{"compound": "interstitial F in amorphous Ga-Zn oxide (Ga:Zn = 1:2)", "system": "at a site where it rests at charge -1 as a fluoride ion, with F bonded to Zn at 1.99 Å, Ga at 2.01 Å, Zn at 2.12 Å, Fermi level at the conduction band minimum, against ½F2", "method": "HISS", "remark": "a learned potential made the glass; not checked against measurements; one site in one model", "E^f (q = -1) [eV]": -4.01}
{"compound": "CCHCH(O)CCC adsorbed on the Ru (101̄1) facet", "method": "r2SCAN+rVV10//rev-vdW-DF2", "remark": "the same calculation in rev-vdW-DF2 missed its lab check", "formation energy (gas-phase references: CH₄, H₂O, H₂) [eV]": 7.25}